ZrGeO4 (I41/a) by G0W0 with spin-orbit coupling => theoretical band gap 6.3 eV
GdMg11TiSi11O36 (Pm) by r2SCAN => V/N 8 A^3/atom
RbLi2TaSi4O12 (C2, monoclinic) by r2SCAN => bulk modulus K 69 GPa
HgAlSiO4(OH) (Pnma, orthorhombic) by DD-RSH-CAM with spin-orbit coupling => theoretical minimum direct energy gap less the fundamental gap with the dielectric-dependent range-separated hybrid DD-RSH-CAM 0.06 eV
KSc3O5 (C2/m), (401) surface by r²SCAN+rVV10 (remark: may be polar) => surface energy σ 1.1 J/m²
Lu2GaSi2 (P4/mbm, tetragonal) by r2SCAN => V/N 19 A^3/atom
Ba2Sr2ZnTiSb2O12 (R-3) by HSE06 => theoretical minimum direct band gap 4.19 eV, theoretical energy gap including spin-orbit interaction 4.19 eV
Ba4Nb2O9 (P6_3/m, hexagonal) by DD-RSH-CAM with spin-orbit coupling => theoretical band gap 6.7 eV
ScGaO3 (C2/m, monoclinic) by r2SCAN => bulk modulus K 161 GPa
Sc2Ni2Pd7Zn7 (Cmmm) by r2SCAN => V/N 14 A^3/atom
Na2Li2Sr2CaSi2N6 (1 0 1) (P1, triclinic) by r2SCAN (remark: may be polar) => surface energy σ 0.9 J/m²
Mg2Nb11Ga39O4 (Cmmm, orthorhombic) by r2SCAN => V/N 15 A^3/atom